Simulation summary

| crystal | space group | case | method | remark | result |
|---|---|---|---|---|---|
| (0001)-oriented β-Sn3N4 surface | - | 8.6 Å thick | PET-OMAD-S (machine-learned potential) | - | surface energy 1.67 J/m2 |
| (101)-oriented TiSb2 surface | I4/mcm, No. 140 | 8.7 Å thick | DFT (LDA) | - | density of states within about 0.2 eV of the Fermi level 0.687 states/eV per atom |
| (001)-oriented rock-salt ScBi surface | - | 14.9 Å thick | MS2 | - | density of states within about 0.2 eV of the Fermi level 0.173 states/eV per atom |
| Ge6Si | P-1, No. 2 | substitutional Ga on the Ge site (GaGe) (site 1 of 6), 1 out of 24 | DFT-PBE | - | calculated gap between filled and empty levels 0.000 eV |
| delafossite CuInO2 | - | neutral vacancy on the In sublattice (VIn), simulation box of 28 atoms | DFT-PBEsol | - | net spin moment of the cell 3 μB; largest spin moment on one atom 0.260 μB |
| MgSn3O4 | Pmm2 | - | MACE-MPA-0+D3(BJ) (machine-learned potential) | - | volume 17.7 Å³/atom |
| (100)-oriented HfMoO5 surface | Pmn2_1, No. 31 | 7.7 Å thick | PBE0@PBE | - | calculated smallest direct gap 4.831 eV |
| Ca3Ag3AsP2 | P-62m, No. 189 | - | DFT-PBEsol | - | volume 19.6 Å³/atom |
| Sc5GaN6 | C2/m, No. 12 | - | vdW-DF2 | doubtful: it includes the strain energy of another functional's geometry | formation energy -1.82 eV/atom |
| Hf2WTiC4 | C2/m, No. 12 | neutral vacancy on the W sublattice (VW), simulation box of 32 atoms | DFT-PBE | - | density of states within about 0.4 eV of the Fermi level 0.259 states/eV per atom |
| (110)-oriented CsBrF surface | I4/mmm, No. 139 | 6.1 Å thick | DFT (LDA) | - | ionization potential 5.73 eV |
| Bi2Sb2Te5Se | - | sheet | PET-OMat-S (machine-learned potential) | - | energy of mixing from BiSbTe3 and BiSbSe3 as such sheets 5.441 meV/atom |
| TaIrO4 | Pmn2_1, No. 31 | - | DFT-r2SCAN | - | lattice constant a 3.118 Å; lattice constant b 9.258 Å; lattice constant c 4.708 Å |
| MoAl12 | Im-3 | (001) surface, 3.8 Å film | DFT-PBE | - | work function 4.19 eV |
| (110)-oriented c-Si surface | - | 11.5 Å thick hydrogen-passivated film | WC | - | ionization potential 4.65 eV |
| HfSiC2 | R3m, No. 160 | substitutional B on the Si site (BSi), 1 out of 7 | DFT-r2SCAN | - | calculated widest gap near the Fermi level 1.247 eV; calculated gap between filled and empty levels 0.000 eV |
| MgZn2S2Se | P3m1, No. 156 | - | DFT-PBEsol | - | hole mass (harmonic mean over directions) 0.337 m_e; shear modulus (Hill average) 24.35 GPa; Young's modulus (Hill average) 65.07 GPa; elastic constant C11 107.4 GPa; elastic constant C12 48.39 GPa |
| La2Zn6PbSi3 | P-6m2, No. 187 | - | DFT-PBEsol | - | density of states within about 0.4 eV of the Fermi level 0.443 states/eV per atom |
| In2NP | P3m1, No. 156 | - | DFT-PBE | - | lattice constant a 3.879 Å; lattice constant c 6.441 Å; density 5.432 g/cm³; mean distance to the nearest neighbour 2.296 Å; mean distance from In to its nearest neighbour 2.254 Å |
| Ga2AlBi3 | P3m1, No. 156 | - | DFT-PBEsol | doubtful | density of states within about 0.4 eV of the Fermi level 0.111 states/eV per atom |
| CdZnSe2 | P-4m2, No. 115 | neutral H interstitial (H_i), simulation box of 32 atoms | DFT (LDA) | - | largest shift of a host atom 0.625 Å |
| GeSi2O6 | C222, No. 21 | - | MACE-MPA-0 (machine-learned potential) | - | formation energy -2.55 eV/atom |
| (010)-oriented ScCoSi surface | Pnma, No. 62 | 3.9 Å thick | MACE-MPA-0 (machine-learned potential) | - | surface energy 1.77 J/m2 |
| BaSrSi2N4 | Cmc2_1, No. 36 | - | HSE06@PBE | - | calculated band gap 4.11 eV |
| TiMoAl6 | C2/m, No. 12 | neutral Mo antisite on the Al site (MoAl) (next to 8 Al, 1 Mo and 3 Ti), 24-atom supercell, referenced to the pure elements | TPSS | doubtful: it includes the strain energy of another functional's geometry | formation energy 1.35 eV |
| CuAlTe2 | I-42d | (110) surface, 10.8 Å film | DFT-PBE | - | mean distance to the nearest neighbour 2.583 Å; distance between the film's outermost nuclei 9.427 Å; shortest distance between two atoms 2.522 Å |
| Bi4Se4I3Br | Pm, No. 6 | - | rev-vdW-DF2 | doubtful: the cell and its end members may not have kept one structure | energy of mixing from BiSeI and BiSeBr in the Pnma structure 2.535 meV/atom |
| Ta2NbP3 | P-62m, No. 189 | - | PET-OMat-S (machine-learned potential) | without LO-TO splitting | highest zone-center phonon 382 cm-1 |
| W2Se3Te | C2/m, No. 12 | - | HSE06@PBE | - | calculated band gap 1.28 eV |
| SrPd2PAs | P4mm, No. 99 | - | PET-OMat-S (machine-learned potential) | - | formation energy -0.78 eV/atom |
| (001)-oriented anatase HfO2 surface | - | 10.5 Å thick | DFT-PBEsol | - | ionization potential 5.97 eV |
| Si2CGe | Pmn2_1, No. 31 | substitutional B on the C site (BC), B doping level: 25% | DFT (LDA) | - | density of states within about 0.4 eV of the Fermi level 0.084 states/eV per atom |